DFT results

Crystal, Symmetry, Case, Theory, Remark, Result
Mo deposition on an Mo(321) substrate by thermal ALD with sequential exposures to Mo(C6H6)2 and then N2H4, -, "doses: 10 Pa for 2 s then 100 Pa for 10 s, with 5 s purges", a mean-field microkinetic model on r²SCAN+rVV10//rev-vdW-DF2 (worse than guessing on published processes), "this model missed its lab check; every site acts as a step edge in the model; the precursor already loosens a ligand as it lands; the model has no sink for the precursor's carbon, so any that stays limits growth; saturation is unsure, as dense layers rebuild the surface; no growth of Mo, with solid MoN favoured; that may be false, as this functional puts deposition too far uphill; the lack of growth may be false, as a ligand can't leave in the model", net growth per cycle (GPC) of Mo at 100 °C 0.00 atoms/nm²
COOH(a) → CO2(a) + H(a) on the Ni(111) facet, -, -, rev-vdW-DF2, -, "breaking O-H bond distance at the TS 1.42 Å; magnitude of the imaginary vibrational wavenumber at the saddle point, slab kept rigid 1402 cm⁻¹; q_Bader(ads) at the TS -0.49 e; ΔZPE‡ (forward) -0.23 eV"
hexagonal La2O3, P-3m1, "interstitial Cl, in the growth that favours it most, with chemical potentials relative to the elements of -1.87 eV for Cl", r²SCAN with HSE06 band edges, a lower state may be missing; not checked against measurements, defect formation energy of the +1 charge state for EF at the valence band edge 2.56 eV
Rh(PF3)4⁻ + H dissociation channel of electron attachment to an isolated RhH(PF3)4 molecule, -, -, ωB97M-V//ωB97X-D3(BJ), not checked against measurements, thermodynamic energy threshold E_thr at 0 K -0.64 eV
the gas-phase ion-pair formation e⁻ + Zr(MeCp)2Me(OMe) → Zr(MeCp)2Me⁺ + OCH3⁻ + e⁻, -, -, r²SCAN-D4//ωB97X-D3(BJ), not checked against measurements, thermodynamic energy threshold E_thr at 0 K 8.39 eV
gas-phase proton-transfer reaction NbI5 + HCOOH → Nb(HCOO)I4 + HI, -, -, ωB97X-D3(BJ), -, "r(Nb–I) of the reacting bond in the first reactant 2.60 Å; MBO of the reacting Nb–I bond in reactant 1 1.27; q_Hirshfeld(Nb) in the first reactant 0.46 e; H–O bond length (reacting bond, second reactant) 0.97 Å; MBO(H–O) for the reacting bond in the second reactant 0.95"
N-decorated O vacancy near the interface of amorphous SiO2 on amorphous InGaZnO4 (interface model 2), -, 1.7 Å into the a-SiO2 from interface 1, hybrid DFT (HSE06), one site in one model, "total spin moment in charge state +2 1 Bohr magnetons; N–O bond length, the shortest bond of the N atom, in charge state +2 1.32 Å; IAO partial charge on N (charge state +2) -0.31 e; Hirshfeld spin population of the most spin-polarized atom, N, charge state +2 0.56 Bohr magnetons"
SiMe2Cl2 adsorbed on amorphous HfO2 with 6.7 OH per nm², -, "coverage 0.84 per nm², reacted: split into SiC2H6Cl (on O) and Cl (on Hf), 1 Si-Cl bond opened", HSE06-D3//r²SCAN+rVV10, "not checked against measurements; one small patch, and a learned potential made the glass; other products may be lower", adsorption energy of the reacted state relative to the gas-phase molecule (negative if exothermic) -1.85 eV
amorphous oxide of In and Ga in the atomic ratio 1:5, -, "O atom (bonded to 3 Ga at 1.89 to 1.91 Å) (the lower in coupling of 2 such), quenched, defect-free, sample ID 1", r²SCAN with semicore states, such values missed their lab check; a learned potential made the glass, ¹⁷O C_Q 4.50 MHz
"H_i near the SiO2/4H-SiC interface, polar (0001) and (000-1) faces", -, "7.0 Å into the 4H-SiC from interface 2, the C face, (000-1), of 4H-SiC against SiO2, bonded to 1 C + 1 Si at charge +1, bonded to 4 Si at charge -1", TASK, one site in one model; the same calculation in HSE06 missed its lab check, defect level (+1/-1) above EV of 4H-SiC 1.49 eV
reaction Hf(N(CH3)2)2(NH2)* + H* → Hf(N(CH3)2)(NH2)* + HN(CH3)2* on Hf/N-terminated HfN(100), -, -, harmonic transition-state theory on rev-vdW-DF2, "this method missed its lab check on barriers; the program warned about an electronic state; a lower minimum lies just before the saddle; only an estimate, as no saddle converged", "log₁₀(k1/s⁻¹), forward step, per site with θ = 1 for each adsorbed reactant, T = 200 °C -3.1; log₁₀(k1/s⁻¹), forward step, per site with θ = 1 for each adsorbed reactant, T = 300 °C 0.0; log₁₀(k1/s⁻¹), forward step, per site with θ = 1 for each adsorbed reactant, T = 400 °C 2.2"
an O vacancy holding two H in amorphous Ga-Zn oxide (Ga:Zn = 1:2), -, "mean over sites, Fermi level at the conduction band minimum, against ½O2 and ½H2", DFT (r2SCAN), a learned potential made the glass; not checked against measurements, "defect formation energy, q = +2 3.31 eV; defect formation energy, q = 0 3.70 eV"
Si30C10O55H30 supercell representing OSG (SiCOH) with 1 terminal methyl per 3 Si, -, "one CO2 molecule, most stable location in one simulation box, center-to-nearest-atom distance in undisturbed glass: 2.87 Å, shortest contact: O···H 2.83 Å", r²SCAN on r²SCAN+rVV10 geometries, not checked against measurements; the glass is a bond-switching model, "solution energy E_sol (gas-phase reference, negative = bound) -0.16 eV"
Ge4Se3S, P-1, "carbon substituting for germanium, ordered compound, not a random alloy, Wyckoff site 2i, 3 × Se at d_avg = 2.55 Å", hybrid DFT (HSE06), -, lowest stable net charge 0.00 e
gas-phase reaction HfCpCl3 + Si(NH2)4 → Hf(NHSi(NH2)3)CpCl2 + HCl, -, second reactant: a molecular model of an amino group; surface modeled: silicon nitride, ωB97X-D3(BJ), "another of the model's groups binds in the highest saddle, which may lie too low", "ΔS‡(298 K, 1 bar) relative to separated reactants on the singlet surface -206.5 J/(mol K); ZPE contribution to ΔH‡ relative to the separated reactants on the singlet surface -2.5 kJ mol⁻¹"
CH3CCH* → CH3CC* + H* reaction on NbSi2(10-12), -, -, non-spin-polarized r²SCAN+rVV10//rev-vdW-DF2 in VASP, the same calculation in rev-vdW-DF2 missed its lab check; these minima needn't be the lowest, forward barrier height from the neighbouring reactant-side minimum to the transition state 0.956 eV; barrier of the reverse reaction from the nearest minimum on the product side of the transition state 0.492 eV